Calculated properties

We ran rev-vdW-DF2 with spin-orbit coupling on a 4-layer stack of BN in Ab Ba Ab Ba stacking (stacking listed bottom to top, anions in uppercase) (remark: not checked against measurements) and found that its V_2 − V_1 (mean electrostatic potential at each layer's atoms, layers numbered from the bottom) is 28.6 mV, its V_3 − V_2 (mean electrostatic potential at each layer's atoms, layers numbered from the bottom) is 0.0 mV and its V_4 − V_3 (mean electrostatic potential at each layer's atoms, layers numbered from the bottom) is -28.6 mV.
When 4L-WSe2 with the stacking sequence AbA-CaC-AbA-BaB (stacking listed bottom to top, anions in uppercase) is calculated with r²SCAN+rVV10 (remark: not checked against measurements), the V_2 − V_1 (mean electrostatic potential at each layer's atoms, layers numbered from the bottom) is 53.6 mV, the sheet density of electrons donated by layer 1 to layer 2 above is -1.51 ×10¹² cm⁻², the V_3 − V_2 (mean electrostatic potential at each layer's atoms, layers numbered from the bottom) is -47.1 mV, the sheet density of electrons donated by layer 2 to layer 3 above is 1.46 ×10¹² cm⁻², the V_4 − V_3 (mean electrostatic potential at each layer's atoms, layers numbered from the bottom) is -7.9 mV and the sheet density of electrons donated by layer 3 to layer 4 above is 0.08 ×10¹² cm⁻².